Calculated properties

1. MoMnBa2O6 [I4/m], constrained to the Sr2MnMoO6 lattice: MS0 (remark: doubtful) net magnetic moment μ 0.10 μB per atom
2. Hg2Mn2SeTe3 [Cm]: DFT-r2SCAN net magnetic moment μ 1.25 μB per atom
3. Sr2Mn4Si3Ge [Amm2], at 6 GPa: DFT-HSE06 net magnetic moment μ 1.35 μB per atom
4. VPbO3 [P2_1/m], ferromagnetic configuration: PBEsol+SOC net magnetic moment μ 0.20 μB per atom
5. RbGdTe2 [R-3m], on the lattice of RbCeTe2: LDA+U+SOC net magnetic moment μ 1.74 μB per atom
6. Cu3Ti2 [P4/nmm]: BLYP net magnetic moment μ 0.06 μB per atom
7. PbNi9Fe2 [P4/mmm]: DFT (LDA) net magnetic moment μ 0.83 μB per atom
8. OsRuFe2P4 [Pm]: HSEsol net magnetic moment μ 0.16 μB per atom